Formula & Symmetry & Case & Method & Remark & Result \\
\hline
magnesium orthostannate & C2/m & - & r2SCAN & - & lowest optical phonon frequency at Γ (imaginary shown as negative) 171.8 cm-1; average high-frequency dielectric constant 3.134; direction-averaged n(0) 1.770 \\
Ca$_2$MoO$_5$ & C2 & under 6 GPa pressure & PET-OMAD-S (machine-learned potential) & - & lowest optical phonon frequency at Γ (imaginary shown as negative) 152.4 cm-1 \\
InAl2PAs2 & I-4m2 & - & GFN1-xTB (tight binding) & - & lowest optical phonon frequency at Γ (imaginary shown as negative) 25.57 cm-1 \\
MgNbNi$_2$ & P4/mmm & - & PBEsol & - & lowest optical phonon frequency at Γ (imaginary shown as negative) 151.5 cm-1 \\
HfSiO4 & P4/nbm & - & r2SCAN & - & lowest optical phonon frequency at Γ (imaginary shown as negative) 125.0 cm-1 \\
IrPdCuGa & F-43m & -2% equibiaxial strain in (001) & SOGGA & - & lowest optical phonon frequency at Γ (imaginary shown as negative) 140.4 cm-1 \\
ordered Ta$_{0.5}$Nb$_{0.5}$W$_{0.5}$Mo$_{0.5}$ & I4/mmm & -1.5% equibiaxial strain in (001) & HSE06 & - & lowest optical phonon frequency at Γ (imaginary shown as negative) 119.8 cm-1 \\
TiAl$_7$ & P2/m & - & PET-OMAD-S (machine-learned potential) & - & lowest optical phonon frequency at Γ (imaginary shown as negative) 105.9 cm-1 \\
CsRbTe & F-43m & - & PBEsol & - & lowest optical phonon frequency at Γ (imaginary shown as negative) 61.95 cm-1; average high-frequency dielectric constant 3.589; direction-averaged n(0) 1.895; optical birefringence (extraordinary minus ordinary) 0.000 \\
Mg2Hg3SeTe4 & R3m & - & PBEsol & - & lowest optical phonon frequency at Γ (imaginary shown as negative) 14.97 cm-1 \\
Mg3RhGa2 & Immm & -2% uniaxial strain along [100] & HSE06 & doubtful: it relaxed to a cell whose proportions differ from the given one's by over 8% & lowest optical phonon frequency at Γ (imaginary shown as negative) 76.38 cm-1 \\
Ti$_2$NbAl$_3$ & Cmmm & - & r2SCAN & - & lowest optical phonon frequency at Γ (imaginary shown as negative) 218.7 cm-1 \\
orthorhombic Ag$_3$Sn & - & - & HSE06 & - & lowest optical phonon frequency at Γ (imaginary shown as negative) 62.32 cm-1 \\
PtSSe & C2/m & +2.4% biaxial strain in the (100) plane & rVV10 & - & lowest optical phonon frequency at Γ (imaginary shown as negative) 91.47 cm-1 \\
ordered MoGe$_{0.5}$Si$_{1.5}$ & Amm2 & - & r2SCAN & - & lowest optical phonon frequency at Γ (imaginary shown as negative) 182.2 cm-1 \\
CuPtF$_6$ & R-3 & - & PBEsol & - & lowest optical phonon frequency at Γ (imaginary shown as negative) 121.0 cm-1 \\
Mg$_2$Co$_3$Ga & R-3m & (0001) plane strained biaxially by +2%, remaining dimensions unchanged & SevenNet-l3i5 (machine-learned potential) & - & lowest optical phonon frequency at Γ (imaginary shown as negative) 92.15 cm-1 \\
CuAgGa$_2$Br$_8$ & C2 & under 3 GPa pressure & r2SCAN & - & lowest optical phonon frequency at Γ (imaginary shown as negative) 30.78 cm-1; average high-frequency dielectric constant 3.965; direction-averaged n(0) 1.991 \\
Ru$_5$Cu & P-6m2 & - & PBEsol & - & lowest optical phonon frequency at Γ (imaginary shown as negative) 77.94 cm-1; phonon-limited in-plane resistivity ρ$_{ab}$ at 300 K 9.383 uOhm cm; phonon contribution to the c-axis resistivity at 300 K 20.08 uOhm cm; dimensionless electron–phonon coupling λ$_{el}$-ph 0.442; electron mean free path at 300 K 5.971 nm \\
PbSn & R-3m & [1-100] axis strained by -3%, remaining dimensions unchanged & PBEsol & - & lowest optical phonon frequency at Γ (imaginary shown as negative) 17.78 cm-1 \\
Ga3Al2BAs6 & P3m1 & -0.8% biaxial strain in the (0001) plane & GFN1-xTB (tight binding) & - & lowest optical phonon frequency at Γ (imaginary shown as negative) 31.29 cm-1 \\
CaAcGaO4 & I4mm & - & r2SCAN+D3(BJ) & - & lowest optical phonon frequency at Γ (imaginary shown as negative) 103.9 cm-1; average high-frequency dielectric constant 4.049; direction-averaged n(0) 2.012; optical birefringence (extraordinary minus ordinary) 0.013 \\
Ni$_3$PtAl$_4$ & Pmmm & lattice parameters set to Ru$_3$PtAl$_4$ values & r2SCAN & - & lowest optical phonon frequency at Γ (imaginary shown as negative) 43.68 cm-1 \\
Ru$_2$C & Pnnm & - & PBEsol & - & lowest optical phonon frequency at Γ (imaginary shown as negative) 109.9 cm-1 \\